Computed values

Formula & Space group & System & Method & Remark & Result \\
\hline
Si2ON2 & Cmc21 & interstitial Zn, with the pure elements as reservoirs & r2SCAN with HSE06 band edges & a lower state may be missing; not checked against measurements & defect formation energy at mid-gap 3.42 eV; favoured charge state with the Fermi energy at the middle of the band gap 1 e \\
gas-phase dissociative ionization e⁻ + InMe(OiPr) → In(OiPr) + CH3⁺ + 2 e⁻ & - & - & r2SCAN-D4//ωB97X-D3(BJ) & not checked against measurements & 0 K thermochemical limit for the reaction 10.80 eV \\
insertion channel of the gas-phase SiH$_{2}$ + VCl$_{4}$ reaction leading to V(SiH$_{2}$Cl)Cl$_{3}$ & - & - & ωB97M-V//ωB97X-D3(BJ) & this method missed its lab check on transition metals' reaction enthalpies & heat of reaction ΔH at 298 K -219.9 kJ/mol; free enthalpy of reaction Δ$_{r}$G at 100 °C and 1 bar -166.9 kJ/mol; free enthalpy of reaction Δ$_{r}$G at 200 °C and 1 bar -151.7 kJ/mol; free enthalpy of reaction Δ$_{r}$G at 300 °C and 1 bar -136.3 kJ/mol; free enthalpy of reaction Δ$_{r}$G at 400 °C and 1 bar -120.9 kJ/mol \\
V_O defect in amorphous Ga-Zn oxide, Ga/Zn = 1/5 & - & mean over samples & r²SCAN & a learned potential made the glass; not checked against measurements & percolation threshold energy for long-range hopping above the most stable site, charge state +2 1.43 eV \\
amorphous In-Ga-Zn oxide (In:Ga:Zn = 10:1:1) & - & O atom (bonded to 3 In and 1 Ga; 3.12 Å from the defect) at an O vacancy holding one H (charge -1; as H on metal; the missing O was bonded to 2 In and 1 Ga; nearest metals Ga at 2.0 Å, In at 2.7 Å, In at 3.0 Å, In at 3.1 Å and In at 3.4 Å) & LAK on r2SCAN geometries & such values missed their lab check; a learned potential made the glass; it may ionize in a larger cell; metals trap two of the electrons, and in HSE06 such forms are almost never as stable as charge +1; includes a lasting rearrangement of the glass & C_Q(¹⁷O) 3.50 MHz \\
wurtzite-type GaN with zinc substituted on 25% and zirconium on 25% of the cation sites & - & stress-free, one quasi-random Ga24Zn12Zr12N48 cell & r²SCAN & the same calculation in r2SCAN+rVV10 missed its lab check & optical dielectric constant normal to the c-axis 6.34; ε$_{∞}$ parallel to c 6.48 \\
clean β2(2×4)-reconstructed GaAs(001) & - & reaction GaCl3(g) → GaCl2* + Cl* (dissociative adsorption; GaCl2 goes to the Ga atom and Cl to the As atom) at a threefold atom at the trench's edge and the dimer atom that it bears (bare Ga and bare As), 2.55 nm² cell & r2SCAN+rVV10 & this method missed its lab check on barriers; one fragment hasn't reached its own site & activation barrier relative to the adsorbed state 1.85 eV; apparent activation energy (TS relative to the separated reactants) 0.19 eV \\
amorphous Zr2Al2O7 & - & reaction Al-O + HF → Al-F + H-O of one molecule with one Al-O bond, lowest found in a search over such bonds & PBE0-D3(BJ) on r2SCAN+rVV10 geometries & the same calculation in r2SCAN+rVV10 missed its lab check on reaction energies; a learned potential made the glass; the search is unsure in glasses with a metal; the attacked bond doesn't fully break & reaction energy relative to the gas-phase molecule and the pristine glass (negative = exothermic) -1.17 eV \\
gas-phase reaction [Li(OiPr)]2 → 2 Li(OiPr) & - & - & a collision-limit estimate on CCSD(T)//PBE0-D3(BJ) & not checked against measurements & log10 of an upper bound on the high-pressure rate constant in s⁻¹ at 200 °C -7.6; log10 of an upper bound on the high-pressure rate constant in s⁻¹ at 300 °C -2.9; log10 of an upper bound on the high-pressure rate constant in s⁻¹ at 400 °C 0.4 \\
InGaZnO$_{4}$ & P2/m & vacant O site, with its cations ordered, on the O site with 3 In + 1 Zn neighbours at a mean 2.12 Å, net spin 1 μB at charge +1 and 0 μB at charge 0, in a metastable form at charge 0 & DD-r2SCAN & one charge is never the lowest (negative U); one vibration describes it poorly; from an extrapolated curve; such barriers missed their lab check, and real ones can be far lower & classical barrier for electron capture at charge state +1 (configuration-coordinate diagram) 0.00 eV \\
the reaction RuOF4* + Al* → RuOF3* + AlF* on Ru(0001) & - & - & rev-vdW-DF2 & this method missed its lab check; a lower minimum lies just before the saddle; further bonds break past the saddle; the top lies below the separated reactants or products & E$_{act}$ vs. separately adsorbed reactants -0.71 eV \\
one Ar atom on free-standing graphene with a six-atom hole (one ring) whose 6 rim atoms each carry one H & - & - & transition-state theory on RPBE-D3(0) on r2SCAN+rVV10 geometries & not checked against measurements; rough, by a factor of ten or more; no tunnelling & log10 of the through-sheet barrier-crossing rate (s⁻¹ per pore, from the gas phase at 1 bar, 25 °C) -28.9; log10 of the through-sheet barrier-crossing rate (s⁻¹ per pore, from the gas phase at 1 bar, 400 °C) -9.5 \\